DFT results

When Ti on Hf's site next to interstitial O in monoclinic HfO2 [P21/c] (charge +1, spin 1/2, about C1 symmetry, nucleus: O with 3 Hf at 2.06 to 2.12 Å and 1 O at 2.22 Å, 2.22 Å from the atom with the most spin) is calculated with HSE06, the N_p↑ − N_p↓ in the atom's PAW sphere is 0.139 electrons.